{"formula": "monoclinic Ba2La2SiGe3", "sg": "Cm, monoclinic", "xc": "MACE-MPA-0 (machine-learned potential)", "v_t (polycrystal) [km/s]": 2.042, "Debye temperature from elastic constants [K]": 217.0}